Calculated properties

| crystal | space group | theory | exfoliation energy [meV/Å²] | depth of a free layer's highest filled level below the vacuum's [eV] | net moment of a free layer [μB per nm²] | calculated excess of a free layer's least direct gap over its band gap [eV] | calculated excess of a free layer's band gap over the crystal's [eV] |
|---|---|---|---|---|---|---|---|
| monoclinic SiTeS | P2_1/c, no. 14 | r2SCAN+rVV10 | 13.4 | 5.867 | 0 | 0.01 | 0.22 |